Calculated properties

Compound	Space group	Method	Mean interband ε2 from 800 to 2500 nm
Ni3AgSb8	R-3	DFT-r2SCAN	52
Sr2MgAu3As4	P-4m2	DFT-r2SCAN	10
TbRu2CP	Cmcm	DFT-r2SCAN	29
Ir$_{4}$Zr$_{3}$Sc	Pmmm, #47	DFT-r2SCAN	25
PdNiNb	Pmmn, #59	DFT-r2SCAN	30
Ir$_{2}$BaP$_{2}$	C2/c, #15	DFT-r2SCAN	20
Cu$_{4}$SrAsP$_{2}$	P4/mmm, #123	DFT-r2SCAN	9.0
InCuNd	P-62m, #189	DFT-r2SCAN	33
Nb4CoAs	P4/mcc	DFT-r2SCAN	48
La2CuSn3	Fmmm	DFT-r2SCAN	25
RhBa	Cmcm, #63	DFT-r2SCAN	12
IrHfY	Pnma, #62	DFT-r2SCAN	28
MgVRu2	P4/mmm	DFT-r2SCAN	27
InZn$_{2}$Ta	P4/mmm, #123	DFT-r2SCAN	12
Al$_{2}$Ca$_{3}$Ge$_{2}$	C2/m, #12	DFT-r2SCAN	13
Nb$_{2}$YB$_{6}$	P6/mmm, #191	DFT-r2SCAN	26